Formula, Symmetry, System, Method, Remark, Result
CoH adsorbed on Co(0001), -, -, optB88-vdW//rev-vdW-DF2, "the same calculation in rev-vdW-DF2 missed its lab check; some starts fell apart, so it may be short-lived", formation energy using bulk cobalt and the gas-phase H2 molecule as references 0.78 eV
6-layer stack of H-MoTe2 in AbA BcB AbA BcB AbA BcB stacking, -, "site letters run upward through the stack, cations lowercase and anions uppercase", HSE06-D3(BJ) on r2SCAN+rVV10 geometries, not checked against measurements, dipole potential step (upper vacuum relative to lower vacuum) -51.4 mV; 2D sheet polarization normal to the plane (positive toward the top) -0.455 pC/m
amorphous InGaZnO4 with 6.9 OH per nm², -, "reaction HfCl4 → HfCl3* + Cl*, 1.16 nm² cell", HSE06-D3(BJ)//r2SCAN+rVV10, not checked against measurements; one patch of a glass that a learned potential made; other bonds change too; the slab has a lower form, "E(adsorbed products) − E(separated reactants), with the surface annealed -3.18 eV"
reaction Ta((CH3)3CN)(N(CH3)2)2(NH2)* → Ta((CH3)3CN)(N(CH3)2)2(NH)* + H* on N-terminated ε-TaN(10-11), -, -, rev-vdW-DF2, this method missed its lab check, reaction barrier measured from the adsorbed reactant 0.83 eV
polar orthorhombic (Pca21) HfO2, -, "(101) film at -3% biaxial strain, uniform polarization reversal with the polar and spacer layers swapping roles", r2SCAN+rVV10, not checked against measurements, "ΔEsw (switching barrier) 35.2 meV per formula unit; spontaneous polarisation along c, taken as half the switched charge 59.8 μC/cm²; spontaneous polarization along the film normal 44.3 μC/cm²"
LaAlO3 perovskite, -, "stress-free, space group Imma", r2SCAN+rVV10, not checked against measurements; its symmetry isn't settled, effective number of neighbours coordinating aluminum 6; largest aluminum shift from the ideal position 0.00 Å; largest oxygen shift from the ideal position 0.18 Å
reaction Al(N(CH3)2)(Cp)* → Al(N(CH3)2)* + (Cp)* on Al-terminated γ-TiAl(110), -, -, RPBE//rev-vdW-DF2, -, reaction barrier measured from the adsorbed reactant 0.68 eV
diamond cubic Si, Fd-3m, "interstitial Tc, net spin 1 μB at charge 0 and 2 μB at charge -1", DFT-HSE06, -, total mass-weighted distortion ΔQ (0/-1) 0.43 amu^½ Å; largest shift in atomic position between the relaxed 0 and -1 charge states 0.02 Å
"bare Si0.5Ge0.5(100), with buckled dimers (p(2×2))", -, "recoil ejection of Ge from the surface, kick along the outward normal to the Ge atom, which has 2 Ge-Ge and 1 Ge-Si bonds to the surface and is outermost, 1.22 nm² cell at 0 K, one trajectory after a recoil of 7.518 eV", r2SCAN molecular dynamics, -, Ge kinetic energy perpendicular to the surface at 131.34 fs 0.81 eV; Ge kinetic energy perpendicular to the surface at 171.09 fs 0.47 eV
bare β-Ga2O3(010), -, "reaction GaCl3(PMe3)* + 3 H* (on O) → Ga vacancy holding 3 H + GaCl3(PMe3)(g) at a top Ga atom (originally bonded to 3 O), 1.37 nm² cell", ωB97M-V//r2SCAN+rVV10, "not checked against measurements; a state may be metastable; the surface is metastable, as it has a lower form", E_des of the etch product 3.21 eV
Si dangling bond back-bonded to three Si atoms near the Si2N2O/Si(001) interface, -, "1.0 Å into the Si from interface 2, total charge 0, reaction: Si• + HF → Si-F + H", DFT-r2SCAN, "one path at one site in one model; the released atom ends up bonded, not free; not checked against measurements", relative energy of the initial state (zero: separated neutral dangling bond and HF gas molecule) 0.31 eV; relative energy of the final state (zero: separated neutral dangling bond and HF gas molecule) -0.28 eV; reaction energy ΔEr with non-interacting reactants and non-interacting products 0.50 eV
a-HfO2/a-In3GaZn2O8 stack, -, "O atom (bonded to 2 Zn at 1.90 to 2.15 Å, 1 Ga at 2.04 Å and 1 In at 2.07 Å; 6.4 Å into the amorphous In3GaZn2O8 from the interface) in a stack", DFT-HSE06, one small model of the interface, "q_O (IAO, ground state) -1.04 e"